Computed values

Q: What does DFT (r2SCAN) give for Ba2SnNbO6 (Fm-3m)?
A: The density is 6.83 g/cm^3, the decomposition energy (negative if stable) is 118 meV/atom and the cohesive energy per atom is 5.81 eV atom⁻¹.